Simulation summary

Formula & Space group & Theory & Mean Bader basin volume (Y) [Å³] & Mean Bader basin volume (Hg) [Å³] \\
\hline
YHg2 & P6/mmm & r2SCAN & 17.1 & 27.2 \\